Computed values

When zinc at an interstitial site in ferroelectric lithium metatantalate is calculated with r2SCAN with HSE06 band edges (remark: a lower state may be missing; the guest may have taken a host atom's site; such peaks were too low in GaN), the luminescence band maximum for radiative capture of a hole by the defect with charge +1 is 4.30 eV.
We ran r2SCAN ΔSCF on HSE06 geometries on a Zr atom (bonded to 7 O at 2.06 to 2.45 Å; 2.1 Å from the defect's centre; 0.5 Å into the amorphous ZrO2 from the interface) at an O vacancy (charge +2; 0.6 Å into the amorphous ZrO2 from the interface) in a stack of amorphous ZrO2 film on amorphous Al2O3 (remark: atoms' shifts narrowly missed their lab check; one small model of the interface; includes a wider rearrangement of the stack) and found that its Zr 3d CLS vs. mean BE inside defect-free a-ZrO2 is 1.21 eV.
We ran r2SCAN+rVV10//rev-vdW-DF2 on CH2OH adsorbed on Pt(111) (remark: the same calculation in rev-vdW-DF2 missed its lab check) and found that its formation energy w.r.t. CH4(g) + H2O(g) + H2(g) is 0.78 eV.
When tantalum and nitrogen co-doped monoclinic ZrO2 (P21/c) with cation-site and anion-site dopant fractions of 12.5% and 6.25% respectively (zero stress, one Zr28Ta4O60N4 special quasirandom structure (SQS)) is calculated with HSE06 on r2SCAN+rVV10 geometries (remark: not checked against measurements), the relative energy with respect to the ferroelectric Pca2_1 phase is -76.0 meV per formula unit.
When an O atom (bonded to 2 In and 1 Ga; 3.08 Å from the defect) at an O vacancy (charge +2; the missing O was bonded to 1 In, 1 Ga and 2 Zn; nearest metals In at 2.4 Å, Zn at 2.4 Å, Ga at 2.6 Å, Zn at 3.0 Å and Zn at 3.2 Å) in amorphous InGaZnO4 generated with a cooling rate of 270 K/ps is calculated with r2SCAN (remark: not checked against measurements; a learned potential made the glass; without the cell's charged background, about 0.2 eV higher per unit of positive charge; with the core hole its sign may differ), the O 1s binding energy shift without final-state effects, relative to the O average in the defect-free film is -0.19 eV and the initial-state contribution to the O 1s binding energy shift, referenced to the same atom with no defect present is 0.06 eV.
When the reaction Mo(PhEt)2 → Mo(PhEt)* + PhEt* (Mo(PhEt)2 = bis(ethylbenzene)molybdenum) at a full inhibitor layer of bis(dimethylamino)dimethylsilane (bound by SiMe2(NMe2)2 → SiC6H17N2* + ½ H2; 2.0 per nm²) on clean molybdenum (110) surface (1.54 nm² supercell) is calculated with optB88-vdW//r2SCAN+rVV10 (remark: not checked against measurements; a higher saddle may lie on the way; a structure isn't fully relaxed; from a constrained structure, not a true saddle; the inhibitors move aside, over an unknown barrier), the E_TS − E(separated reactants) is 2.96 eV and the ΔE_TS = E_TS(with inhibitor) − E_TS(without inhibitor), best site on each surface is 5.89 eV.
When Si-precovered Ru(0001) (11.8 Si per nm²) with adsorbed SiH3SiH2 (surface cell area 1.02 nm²) is calculated with RPBE//rev-vdW-DF2 (remark: the same calculation in rev-vdW-DF2 missed its lab check on clean surfaces; the surface itself rearranges; the layer rearranges into a lower form than its reference; an adsorbate has partly split; an adsorbed state may be short-lived), the ΔE_ads relative to the clean surface (positive = weaker adsorption) is 2.92 eV.
When Li on Zr's site in monoclinic ZrO2 [P21/c] (net spin 1 μB at charge -2 and 0 μB at charge -3) is calculated with HISS + one-dimensional multiphonon theory with HSE06 coupling (remark: one charge is never the lowest (negative U); the host also self-traps holes; from an extrapolated curve; near or past the s-wave limit, so it only shows fast capture; such values missed their lab check badly, and real capture can be far faster), the direct NMP hole capture cross section, 300 K, charge state -3 is 1.6e-12 cm².
We ran RPBE ΔSCF on r2SCAN+rVV10 geometries on a C atom (in C6H18N3Sn; bonded to 3 H and N; one of 6 alike) of reacted Sn(NMe2)4 (split into C6H18N3Sn (on Ir) and C2H6N (on Ir)) on bare Ir(111) (coverage 0.98 per nm²) (remark: not checked against measurements; other products may be lower) and found that its ΔBE(C 1s) relative to C bound to 3 H and N in TDMASn vapor after adding the pre-adsorption work function φ is -0.26 eV.
When an O vacancy with added 2 F near the interface of amorphous SiO2 on amorphous InGaZnO4 (model 2) (at a depth of 0.5 Å in amorphous InGaZnO4 from interface 1) is calculated with r2SCAN (remark: one site in one model; includes a wider rearrangement of the stack; a lower structure may be missing; not checked against measurements), the defect passivation energy, F2 molecule reference, mid-gap Fermi level of amorphous InGaZnO4 (negative = energy released) is -7.08 eV and the passivation reaction energy ΔE (reactants 2 HF, product H2, negative if exothermic), E_F at amorphous InGaZnO4 midgap is -1.44 eV.
We ran rev-vdW-DF2 on r2SCAN+rVV10 geometries on one Ar atom in amorphous HfSiO4 (at one cell's lowest site, centred 3.23 Å from the nearest atom of the undisturbed glass, closest contact Ar to O 3.27 Å) (remark: not checked against measurements; a learned potential made the glass) and found that its solution energy (relative to the free gas, negative if bound) is -0.29 eV.
When the etch step (*Si)2(*SiH)GeF + HF(g) + H2O(g) → (*Si)2GeF2 + *SiH2 + H2O(g) (HF breaking the Ge-Si dimer bond, with H2O as the proton's relay) on Si0.5Ge0.5(100)(2×1) with one H per dimer atom (site with one Ge atom initially bonded to one F (1.76 Å) and three Si (2.40, 2.41, 2.45 Å), 1.22 nm² surface cell) is calculated with r2SCAN+rVV10 (remark: one random arrangement of the alloy), the Ge-F separation at the saddle point (bond formed in the reaction) is 1.89 Å, the O-H separation at the saddle point (bond formed in the reaction) is 1.10 Å, the Si-H separation at the saddle point (bond formed in the reaction) is 2.21 Å, the fluorine-hydrogen distance in the transition-state geometry, for the bond that breaks is 1.27 Å, the oxygen-hydrogen distance in the transition-state geometry, for the bond that breaks is 1.02 Å and the germanium-silicon distance in the transition-state geometry, for the bond that breaks is 3.24 Å.